Simulation summary

MoWSi₄ [Cmmm], (100)-oriented surface, t_film = 6.8 Å | r2SCAN meta-GGA | WF: 4.23 eV
HfZrTi2N4 [R-3m], (11-20) surface, 7.8 Å film | DFT (PBEsol) | WF: 3.07 eV
β-tin, (100)-oriented surface, t_film = 17.3 Å | DFT (PBEsol) | WF: 4.10 eV; vs experiment: work function = 4.4 eV ((100) face)
PtCoFe [Imm2], (100)-oriented surface, t_film = 6.6 Å | DFT (PBE) | WF: 4.51 eV
cobalt, (111) slab, approximately 8 Å thick, with Au on the outermost Co sites | RPBE | WF: 4.74 eV
fluorite-type CoSi2 [Fm-3m], (111) surface, 6.2 Å film | DFT (PBE) | WF: 5.13 eV; vs experiment: CoSi2 (Fm-3m): work function = 4.4 eV
Sn₄Cu₃Au [P-3m1], (10-10)-oriented surface, t_film = 7.2 Å | DFT (PBEsol) | WF: 4.28 eV
NbZrHfN₃ [I4mm], (110)-oriented surface, t_film = 6.7 Å | r2SCAN meta-GGA | WF: 2.32 eV
ZrSiSe [P4/nmm], (100) surface, 5.4 Å film | SCAN | WF: 4.50 eV
Hf₂CN [P-3m1], (10-10)-oriented surface, t_film = 10.9 Å | DFT (PBEsol) | WF: 3.44 eV
marcasite FeTe2 [Pnnm], (010) surface, 12.3 Å film | PW91 (remark: doubtful) | WF: 4.60 eV
LiZr [P4/nmm], (100)-oriented surface, t_film = 6.0 Å | r2SCAN meta-GGA | WF: 3.06 eV
tellurium, (100) slab, with a thickness of about 11 Å | DFT (PBEsol) | WF: 4.64 eV
niobium carbide, (001) slab, approximately 9 Å thick, with Hf on the outermost Nb sites | r2SCAN meta-GGA | WF: 3.50 eV
Ru3Ga [P63/mmc], (0001) surface, 8.7 Å film | DFT (PBE) | WF: 4.68 eV
TiGeSi [Fdd2], (100)-oriented surface, t_film = 4.9 Å | DFT-LDA | WF: 4.77 eV
Ge2SbAlSe5 [P3m1], sheet, 2 layers | DFT (PBEsol) (remark: doubtful) | WF: 3.88 eV
WNbSe₄ [Cm], 2D form, layer count 1 | PBE+D3(BJ) | WF: 5.32 eV
Cd₃Mg, (111) slab, approximately 10 Å thick, with In on the outermost Cd sites | PBEsol+SOC (remark: doubtful) | WF: 3.91 eV
MnP-type palladium monogermanide, (010)-oriented surface, t_film = 7.1 Å | optB88-vdW | WF: 4.56 eV
Pb₄Pt [P4/nbm], (100)-oriented surface, t_film = 13.4 Å | DFT (PBEsol) | WF: 3.87 eV
NiFeMn [Pmmm], (110)-oriented surface, t_film = 4.0 Å | r2SCAN meta-GGA (remark: doubtful) | WF: 4.69 eV
calcium magnesium silicide [Pnma], (010)-oriented surface, t_film = 4.4 Å | DFT (PBEsol) | WF: 2.79 eV
Zn₄AuY [P6/mmm], (11-20)-oriented surface, t_film = 8.8 Å | DFT (PBE) | WF: 3.92 eV